First-principles data

Formula	Case	Method	Remark	Energy of mixing from PtSe2 and PtS2 as such sheets [meV/atom]
Pt3Se4S2	2D sheet	GGA-PBE	doubtful: the cell and its end members may not have kept one structure	4.177
Pt3Se2S4	2D sheet	revPBE	doubtful: it includes the strain energy of another functional's geometry	5.046